Simulation summary

We ran phonons alone in PBEsol, at 300 K on titanium vanadium carbide (TiV2C3) (P-3m1) and found that its mean free path of electrons at 300 K is 3.3 nm. When rhodium palladium cadmium silicide (Rh4Pd6CdSi5) (Pm) is calculated with phonons alone in PBEsol, at 300 K, the mean free path of electrons at 300 K is 9.6 nm. We ran phonons alone in r²SCAN, at 300 K on erbium nickel zinc silicide (ErNiZnSi2) (P4/nmm) and found that its mean free path of electrons at 300 K is 12.2 nm. We ran phonons alone in PBEsol, at 300 K on Co4Si7P (P-43m) and found that its mean free path of electrons at 300 K is 12.4 nm. We ran phonons alone in PBEsol, at 300 K on NaSc2Te4 (P2/m) and found that its mean free path of electrons at 300 K is 8.8 nm. When As3Te4 (R-3m) is calculated with phonons alone in PBEsol, at 300 K, the mean free path of electrons at 300 K is 4.0 nm. We ran phonons alone in PBEsol, at 300 K on Sc5As4Se (I4/m) and found that its mean free path of electrons at 300 K is 15.9 nm. We ran phonons alone in PBEsol, at 300 K on the Au-Be compound Au4Be3 (I4/mmm) and found that its mean free path of electrons at 300 K is 9.7 nm. We ran phonons alone in r²SCAN, at 300 K on the Dy-Lu-Zn-Ga compound DyLuZn2Ga2 (P3m1) and found that its mean free path of electrons at 300 K is 27.0 nm. When scandium titanium nitride (ScTi3N4) (Pm-3m) is calculated with phonons alone in PBEsol, at 300 K, the mean free path of electrons at 300 K is 5.0 nm. We ran phonons alone in r²SCAN, at 300 K on half-Heusler MgCuSb (F-43m) and found that its mean free path of electrons at 300 K is 27.4 nm. We ran phonons alone in PBEsol, at 300 K on DyAlB4 (Cmmm) and found that its mean free path of electrons at 300 K is 24.0 nm.